DFT results

Crystal & Space group & Case & Functional & Remark & Result \\
\hline
Mn$_2$B & I4/mcm & (101) face, 7.9 Å thick & DFT (PBEsol) & doubtful & nearest-neighbor distance averaged over all atoms 2.064 Å; film thickness measured between the outermost atomic centers 6.966 Å; minimum interatomic distance 1.945 Å \\
Be$_6$NiZn & R$\bar{3}$m & - & r2SCAN+rVV10 & - & enthalpy of formation -0.08 eV per atom \\